r2SCAN-D4//ωB97X-D3(BJ) gives gas-phase OH⁺ formation via e⁻ + GeF₂(OH) → GeF₂ + OH⁺ + 2e⁻ (remark: not checked against measurements) a thermochemical onset at 0 K of 15.05 eV.
PBE0-D3(BJ)//ωB97X-D3(BJ) predicts that the gas-phase dissociative electron attachment e⁻ + Mo(C2H4)(CO)3 → Mo(C2H4)(CO)2⁻ + CO (remark: not checked against measurements) has a thermochemical onset at 0 K of 0.98 eV.
ωB97M-V//ωB97X-D3(BJ) gives the gas-phase ion-pair formation e⁻ + As(NMe2) → As⁻ + NMe2⁺ + e⁻ (remark: not checked against measurements; a ground state's spin is unsure; the ion is taken intact, though it has a lower isomer) a thermochemical onset at 0 K of 10.22 eV.
ωB97M-V//ωB97X-D3(BJ) predicts that the ionizing collision of an electron with a free PH₂ molecule producing PH + H⁺ + 2e (remark: not checked against measurements) has a thermochemical onset at 0 K of 16.76 eV.
B2GP-PLYP-D3(BJ)//ωB97X-D3(BJ) predicts that the gas-phase dissociative electron attachment e⁻ + CH2=C=O → CHCO⁻ + H (parent molecule: ketene) (remark: not checked against measurements) has a thermochemical onset at 0 K of 2.17 eV.
CCSD(T)//ωB97X-D3(BJ) predicts that the gas-phase fragmentation of TiCl₃(OSiH₃) into separated SiH₃O⁺ (isomerized) and TiCl₃⁻ ions by inelastic electron scattering (remark: not checked against measurements; some of this molecule's thresholds have a large triples correction) has a thermochemical onset at 0 K of 9.17 eV.
PBE0-D3(BJ)//ωB97X-D3(BJ) gives the gas-phase dissociative electron attachment e⁻ + AlMe(acac) → Al(acac) + CH3⁻ (acac: acetylacetonato) (remark: not checked against measurements) a thermochemical onset at 0 K of 2.07 eV.
ωB97M-V//ωB97X-D3(BJ) gives SbFBr⁻ formation by electron attachment to gas-phase SbF₂Br with loss of a neutral fluorine atom (remark: not checked against measurements; a ground state's spin is unsure) a thermochemical onset at 0 K of 2.99 eV.